According to PBE, Li<sub>3</sub>VO<sub>4</sub> (Pmn2<sub>1</sub>) has a lowest zone-centre optic mode frequency (negative when imaginary) of 142.4 1/cm, an ε<sub>∞</sub> (isotropic average) of 3.179 and an isotropically averaged refractive index n(λ → ∞) of 1.783.

According to PET-OMat-S (machine-learned potential), ordered InP<sub>0.5</sub>As<sub>0.5</sub> (P3m1) (uniaxially strained by -0.5% along [0001]) has a lowest zone-centre optic mode frequency (negative when imaginary) of 45.15 1/cm.

At the PET-OMat-S+D3(BJ) (machine-learned potential) level, hexagonal GaN shows a lowest zone-centre optic mode frequency (negative when imaginary) of 143.1 1/cm.

At the MACE-MPA-0 (machine-learned potential) level, NbWHf2O8 (Pm) shows a lowest zone-centre optic mode frequency (negative when imaginary) of -143.7 1/cm.

According to PET-MAD-S 1.6 (machine-learned potential), InAl<sub>5</sub>P<sub>6</sub> (Pmm2) has a lowest zone-centre optic mode frequency (negative when imaginary) of 68.93 1/cm.

At the PET-OMat-S (machine-learned potential) level, Ag<sub>3</sub>AuCl<sub>4</sub> (P-43m) shows a lowest zone-centre optic mode frequency (negative when imaginary) of -35.29 1/cm.

At the LDA level, ordered Si<sub>0.5</sub>Ge<sub>0.5</sub> (P-6m2) shows a lowest zone-centre optic mode frequency (negative when imaginary) of 67.32 1/cm.

At the PBEsol level, TiSiC2 (P3m1) (+1% biaxial strain in the (0001) plane) shows a lowest zone-centre optic mode frequency (negative when imaginary) of 102.3 1/cm, an ε<sub>∞</sub> (isotropic average) of 12.81 and an isotropically averaged refractive index n(λ → ∞) of 3.579.